{"formula": "W4Sr7O19", "sg": "C2/m", "case": "Co_Sr", "xc": "the study of a defect in HSE06 (with r2SCAN's lattice and size correction)", "HSE06 donor ionization energy [eV]": 2.82, "EA − E_VBM of the defect (HSE06) [eV]": 3.81, "ionisation energy of the defect's deepest level with respect to the nearer band edge (HSE06) [eV]": 1.43}